At the scalar-relativistic r2SCAN level, a neutral N atom interacting with a neutral Zn atom in vacuum (lowest electronic state found, classical scattering by the repulsive part of the potential, Zn striking N at rest, by laboratory energy) (remark: not checked against measurements) shows a nuclear stopping power per unit atomic number density at 567 eV of 352 eV Å², a nuclear stopping power per unit atomic number density at 1700 eV of 588 eV Å², a nuclear stopping power per unit atomic number density at 5668 eV of 954 eV Å² and a nuclear stopping power per unit atomic number density at 17003 eV of 1240 eV Å².
According to scalar-relativistic r2SCAN, a neutral Pd atom interacting with a neutral Pb atom in vacuum (lowest electronic state found, classical scattering by the repulsive part of the potential, Pb striking Pd at rest, by laboratory energy) (remark: not checked against measurements) has a nuclear stopping power per unit atomic number density at 295 eV of 758 eV Å², a nuclear stopping power per unit atomic number density at 884 eV of 1500 eV Å², a nuclear stopping power per unit atomic number density at 2947 eV of 2880 eV Å² and a nuclear stopping power per unit atomic number density at 8841 eV of 4850 eV Å².
At the scalar-relativistic r2SCAN level, a neutral He atom interacting with a neutral B atom in vacuum (lowest electronic state found, classical scattering by the repulsive part of the potential, He striking B at rest, by laboratory energy) (remark: not checked against measurements) shows a nuclear stopping power per unit atomic number density at 137 eV of 30.6 eV Å², a nuclear stopping power per unit atomic number density at 411 eV of 35.9 eV Å² and a nuclear stopping power per unit atomic number density at 1370 eV of 29.6 eV Å².
According to scalar-relativistic r2SCAN, a neutral Ga atom interacting with a neutral Bi atom in vacuum (lowest electronic state found, classical scattering by the repulsive part of the potential, Bi striking Ga at rest, by laboratory energy) (remark: not checked against measurements) has a nuclear stopping power per unit atomic number density at 400 eV of 727 eV Å², a nuclear stopping power per unit atomic number density at 1199 eV of 1430 eV Å², a nuclear stopping power per unit atomic number density at 3997 eV of 2730 eV Å² and a nuclear stopping power per unit atomic number density at 11992 eV of 4510 eV Å².
At the scalar-relativistic r2SCAN level, a neutral S atom interacting with a neutral Pt atom in vacuum (lowest electronic state found, classical scattering by the repulsive part of the potential, S striking Pt at rest, by laboratory energy) (remark: not checked against measurements) shows a nuclear stopping power per unit atomic number density at 116 eV of 112 eV Å², a nuclear stopping power per unit atomic number density at 349 eV of 217 eV Å², a nuclear stopping power per unit atomic number density at 1164 eV of 393 eV Å² and a nuclear stopping power per unit atomic number density at 3493 eV of 603 eV Å².
At the scalar-relativistic r2SCAN level, an isolated pair of neutral O and Mg atoms (lowest electronic state found, classical scattering by the repulsive part of the potential, O striking Mg at rest, by laboratory energy) (remark: not checked against measurements) shows a nuclear stopping power per unit atomic number density at 166 eV of 147 eV Å², a nuclear stopping power per unit atomic number density at 497 eV of 221 eV Å², a nuclear stopping power per unit atomic number density at 1658 eV of 319 eV Å² and a nuclear stopping power per unit atomic number density at 4975 eV of 363 eV Å².
According to scalar-relativistic r2SCAN, a neutral Na atom interacting with a neutral Rb atom in vacuum (lowest electronic state found, classical scattering by the repulsive part of the potential, Rb striking Na at rest, by laboratory energy) (remark: not checked against measurements) has a nuclear stopping power per unit atomic number density at 472 eV of 541 eV Å², a nuclear stopping power per unit atomic number density at 1415 eV of 890 eV Å², a nuclear stopping power per unit atomic number density at 4718 eV of 1460 eV Å² and a nuclear stopping power per unit atomic number density at 14153 eV of 1970 eV Å².
At the scalar-relativistic r2SCAN level, a neutral Ca atom interacting with a neutral Pt atom in vacuum (lowest electronic state found, classical scattering by the repulsive part of the potential, Pt striking Ca at rest, by laboratory energy) (remark: not checked against measurements) shows a nuclear stopping power per unit atomic number density at 587 eV of 693 eV Å², a nuclear stopping power per unit atomic number density at 1760 eV of 1340 eV Å², a nuclear stopping power per unit atomic number density at 5868 eV of 2520 eV Å² and a nuclear stopping power per unit atomic number density at 17603 eV of 3990 eV Å².
According to scalar-relativistic r2SCAN, a neutral Ga atom interacting with a neutral Pt atom in vacuum (lowest electronic state found, classical scattering by the repulsive part of the potential, Ga striking Pt at rest, by laboratory energy) (remark: not checked against measurements) has a nuclear stopping power per unit atomic number density at 136 eV of 241 eV Å², a nuclear stopping power per unit atomic number density at 407 eV of 473 eV Å², a nuclear stopping power per unit atomic number density at 1357 eV of 893 eV Å² and a nuclear stopping power per unit atomic number density at 4072 eV of 1510 eV Å².
At the scalar-relativistic r2SCAN level, a neutral As atom interacting with a neutral Rb atom in vacuum (lowest electronic state found, classical scattering by the repulsive part of the potential, As striking Rb at rest, by laboratory energy) (remark: not checked against measurements) shows a nuclear stopping power per unit atomic number density at 188 eV of 422 eV Å², a nuclear stopping power per unit atomic number density at 563 eV of 760 eV Å², a nuclear stopping power per unit atomic number density at 1877 eV of 1350 eV Å² and a nuclear stopping power per unit atomic number density at 5630 eV of 2130 eV Å².
At the scalar-relativistic r2SCAN level, an isolated pair of neutral Cs and Lu atoms (lowest electronic state found, classical scattering by the repulsive part of the potential, Lu striking Cs at rest, by laboratory energy) (remark: not checked against measurements) shows a nuclear stopping power per unit atomic number density at 232 eV of 675 eV Å², a nuclear stopping power per unit atomic number density at 695 eV of 1270 eV Å², a nuclear stopping power per unit atomic number density at 2316 eV of 2380 eV Å² and a nuclear stopping power per unit atomic number density at 6949 eV of 4010 eV Å².
According to scalar-relativistic r2SCAN, an isolated pair of neutral Nb and Ba atoms (lowest electronic state found, classical scattering by the repulsive part of the potential, Nb striking Ba at rest, by laboratory energy) (remark: not checked against measurements) has a nuclear stopping power per unit atomic number density at 168 eV of 453 eV Å², a nuclear stopping power per unit atomic number density at 503 eV of 865 eV Å², a nuclear stopping power per unit atomic number density at 1677 eV of 1570 eV Å² and a nuclear stopping power per unit atomic number density at 5030 eV of 2540 eV Å².
According to scalar-relativistic r2SCAN, an isolated pair of neutral S and Y atoms (lowest electronic state found, classical scattering by the repulsive part of the potential, Y striking S at rest, by laboratory energy) (remark: not checked against measurements) has a nuclear stopping power per unit atomic number density at 377 eV of 591 eV Å², a nuclear stopping power per unit atomic number density at 1132 eV of 1060 eV Å², a nuclear stopping power per unit atomic number density at 3773 eV of 1690 eV Å² and a nuclear stopping power per unit atomic number density at 11319 eV of 2420 eV Å².
According to scalar-relativistic r2SCAN, a neutral Ga atom interacting with a neutral Nb atom in vacuum (lowest electronic state found, classical scattering by the repulsive part of the potential, Nb striking Ga at rest, by laboratory energy) (remark: not checked against measurements) has a nuclear stopping power per unit atomic number density at 233 eV of 486 eV Å², a nuclear stopping power per unit atomic number density at 700 eV of 898 eV Å², a nuclear stopping power per unit atomic number density at 2333 eV of 1630 eV Å² and a nuclear stopping power per unit atomic number density at 6998 eV of 2630 eV Å².
According to scalar-relativistic r2SCAN, a neutral Cl atom interacting with a neutral Nb atom in vacuum (lowest electronic state found, classical scattering by the repulsive part of the potential, Cl striking Nb at rest, by laboratory energy) (remark: not checked against measurements) has a nuclear stopping power per unit atomic number density at 138 eV of 220 eV Å², a nuclear stopping power per unit atomic number density at 414 eV of 402 eV Å², a nuclear stopping power per unit atomic number density at 1382 eV of 668 eV Å² and a nuclear stopping power per unit atomic number density at 4145 eV of 962 eV Å².
At the scalar-relativistic r2SCAN level, a neutral Ti atom interacting with a neutral Te atom in vacuum (lowest electronic state found, classical scattering by the repulsive part of the potential, Te striking Ti at rest, by laboratory energy) (remark: not checked against measurements) shows a nuclear stopping power per unit atomic number density at 367 eV of 691 eV Å², a nuclear stopping power per unit atomic number density at 1100 eV of 1260 eV Å², a nuclear stopping power per unit atomic number density at 3666 eV of 2130 eV Å² and a nuclear stopping power per unit atomic number density at 10997 eV of 3270 eV Å².
At the scalar-relativistic r2SCAN level, a pair of neutral Co atoms in vacuum (lowest electronic state found, classical scattering by the repulsive part of the potential, Co striking Co at rest, by laboratory energy) (remark: not checked against measurements) shows a nuclear stopping power per unit atomic number density at 200 eV of 304 eV Å², a nuclear stopping power per unit atomic number density at 600 eV of 572 eV Å², a nuclear stopping power per unit atomic number density at 2000 eV of 1040 eV Å² and a nuclear stopping power per unit atomic number density at 6000 eV of 1670 eV Å².
According to scalar-relativistic r2SCAN, a neutral B atom interacting with a neutral Cu atom in vacuum (lowest electronic state found, classical scattering by the repulsive part of the potential, B striking Cu at rest, by laboratory energy) (remark: not checked against measurements) has a nuclear stopping power per unit atomic number density at 117 eV of 51.8 eV Å², a nuclear stopping power per unit atomic number density at 351 eV of 88.5 eV Å², a nuclear stopping power per unit atomic number density at 1170 eV of 133 eV Å² and a nuclear stopping power per unit atomic number density at 3510 eV of 160 eV Å².
According to scalar-relativistic r2SCAN, a neutral Ag atom interacting with a neutral Ir atom in vacuum (lowest electronic state found, classical scattering by the repulsive part of the potential, Ag striking Ir at rest, by laboratory energy) (remark: not checked against measurements) has a nuclear stopping power per unit atomic number density at 156 eV of 380 eV Å², a nuclear stopping power per unit atomic number density at 468 eV of 751 eV Å², a nuclear stopping power per unit atomic number density at 1561 eV of 1470 eV Å² and a nuclear stopping power per unit atomic number density at 4684 eV of 2510 eV Å².
According to scalar-relativistic r2SCAN, an isolated pair of neutral H and As atoms (lowest electronic state found, classical scattering by the repulsive part of the potential, As striking H at rest, by laboratory energy) (remark: not checked against measurements) has a nuclear stopping power per unit atomic number density at 7533 eV of 174 eV Å², a nuclear stopping power per unit atomic number density at 22598 eV of 226 eV Å², a nuclear stopping power per unit atomic number density at 75327 eV of 267 eV Å² and a nuclear stopping power per unit atomic number density at 225981 eV of 253 eV Å².
According to scalar-relativistic r2SCAN, an isolated pair of neutral Li and Sb atoms (lowest electronic state found, classical scattering by the repulsive part of the potential, Sb striking Li at rest, by laboratory energy) (remark: not checked against measurements) has a nuclear stopping power per unit atomic number density at 1854 eV of 422 eV Å², a nuclear stopping power per unit atomic number density at 5563 eV of 670 eV Å², a nuclear stopping power per unit atomic number density at 18545 eV of 928 eV Å² and a nuclear stopping power per unit atomic number density at 55634 eV of 1110 eV Å².
According to scalar-relativistic r2SCAN, an isolated pair of neutral S and K atoms (lowest electronic state found, classical scattering by the repulsive part of the potential, S striking K at rest, by laboratory energy) (remark: not checked against measurements) has a nuclear stopping power per unit atomic number density at 182 eV of 306 eV Å², a nuclear stopping power per unit atomic number density at 546 eV of 530 eV Å², a nuclear stopping power per unit atomic number density at 1820 eV of 765 eV Å² and a nuclear stopping power per unit atomic number density at 5460 eV of 992 eV Å².
At the scalar-relativistic r2SCAN level, a neutral Si atom interacting with a neutral I atom in vacuum (lowest electronic state found, classical scattering by the repulsive part of the potential, Si striking I at rest, by laboratory energy) (remark: not checked against measurements) shows a nuclear stopping power per unit atomic number density at 122 eV of 159 eV Å², a nuclear stopping power per unit atomic number density at 366 eV of 274 eV Å², a nuclear stopping power per unit atomic number density at 1221 eV of 463 eV Å² and a nuclear stopping power per unit atomic number density at 3664 eV of 655 eV Å².
At the scalar-relativistic r2SCAN level, a neutral Mn atom interacting with a neutral Ni atom in vacuum (lowest electronic state found, classical scattering by the repulsive part of the potential, Mn striking Ni at rest, by laboratory energy) (remark: not checked against measurements) shows a nuclear stopping power per unit atomic number density at 194 eV of 296 eV Å², a nuclear stopping power per unit atomic number density at 581 eV of 554 eV Å², a nuclear stopping power per unit atomic number density at 1936 eV of 1000 eV Å² and a nuclear stopping power per unit atomic number density at 5808 eV of 1600 eV Å².
According to scalar-relativistic r2SCAN, a neutral Br atom interacting with a neutral Ag atom in vacuum (lowest electronic state found, classical scattering by the repulsive part of the potential, Br striking Ag at rest, by laboratory energy) (remark: not checked against measurements) has a nuclear stopping power per unit atomic number density at 174 eV of 389 eV Å², a nuclear stopping power per unit atomic number density at 522 eV of 760 eV Å², a nuclear stopping power per unit atomic number density at 1741 eV of 1430 eV Å² and a nuclear stopping power per unit atomic number density at 5222 eV of 2230 eV Å².
According to scalar-relativistic r2SCAN, an isolated pair of neutral Rb and Lu atoms (lowest electronic state found, classical scattering by the repulsive part of the potential, Rb striking Lu at rest, by laboratory energy) (remark: not checked against measurements) has a nuclear stopping power per unit atomic number density at 149 eV of 336 eV Å², a nuclear stopping power per unit atomic number density at 447 eV of 629 eV Å², a nuclear stopping power per unit atomic number density at 1488 eV of 1170 eV Å² and a nuclear stopping power per unit atomic number density at 4465 eV of 1950 eV Å².
At the scalar-relativistic r2SCAN level, an isolated pair of neutral Rh and I atoms (lowest electronic state found, classical scattering by the repulsive part of the potential, Rh striking I at rest, by laboratory energy) (remark: not checked against measurements) shows a nuclear stopping power per unit atomic number density at 181 eV of 479 eV Å², a nuclear stopping power per unit atomic number density at 543 eV of 946 eV Å², a nuclear stopping power per unit atomic number density at 1811 eV of 1770 eV Å² and a nuclear stopping power per unit atomic number density at 5433 eV of 2890 eV Å².
At the scalar-relativistic r2SCAN level, a neutral S atom interacting with a neutral Sr atom in vacuum (lowest electronic state found, classical scattering by the repulsive part of the potential, Sr striking S at rest, by laboratory energy) (remark: not checked against measurements) shows a nuclear stopping power per unit atomic number density at 373 eV of 598 eV Å², a nuclear stopping power per unit atomic number density at 1120 eV of 1050 eV Å², a nuclear stopping power per unit atomic number density at 3733 eV of 1670 eV Å² and a nuclear stopping power per unit atomic number density at 11199 eV of 2380 eV Å².
According to scalar-relativistic r2SCAN, a neutral He atom interacting with a neutral S atom in vacuum (lowest electronic state found, classical scattering by the repulsive part of the potential, He striking S at rest, by laboratory energy) (remark: not checked against measurements) has a nuclear stopping power per unit atomic number density at 112 eV of 23.9 eV Å², a nuclear stopping power per unit atomic number density at 337 eV of 34.5 eV Å², a nuclear stopping power per unit atomic number density at 1125 eV of 36.8 eV Å² and a nuclear stopping power per unit atomic number density at 3375 eV of 31.8 eV Å².
According to scalar-relativistic r2SCAN, a neutral Si atom interacting with a neutral Au atom in vacuum (lowest electronic state found, classical scattering by the repulsive part of the potential, Au striking Si at rest, by laboratory energy) (remark: not checked against measurements) has a nuclear stopping power per unit atomic number density at 801 eV of 698 eV Å², a nuclear stopping power per unit atomic number density at 2404 eV of 1320 eV Å², a nuclear stopping power per unit atomic number density at 8013 eV of 2320 eV Å² and a nuclear stopping power per unit atomic number density at 24040 eV of 3530 eV Å².
According to scalar-relativistic r2SCAN, a neutral Ca atom interacting with a neutral Pd atom in vacuum (lowest electronic state found, classical scattering by the repulsive part of the potential, Pd striking Ca at rest, by laboratory energy) (remark: not checked against measurements) has a nuclear stopping power per unit atomic number density at 366 eV of 559 eV Å², a nuclear stopping power per unit atomic number density at 1097 eV of 1060 eV Å², a nuclear stopping power per unit atomic number density at 3655 eV of 1950 eV Å² and a nuclear stopping power per unit atomic number density at 10966 eV of 2930 eV Å².
According to scalar-relativistic r2SCAN, an isolated pair of neutral Fe and Zr atoms (lowest electronic state found, classical scattering by the repulsive part of the potential, Zr striking Fe at rest, by laboratory energy) (remark: not checked against measurements) has a nuclear stopping power per unit atomic number density at 263 eV of 434 eV Å², a nuclear stopping power per unit atomic number density at 790 eV of 860 eV Å², a nuclear stopping power per unit atomic number density at 2634 eV of 1660 eV Å² and a nuclear stopping power per unit atomic number density at 7901 eV of 2600 eV Å².